Simulation summary

Task: estimate the r2SCAN+D3(BJ) result for Ag₂Ba₂O₂Te₂Zn (space group I4/mmm, no. 139).
Answer: mean electron mass 0.13 electron masses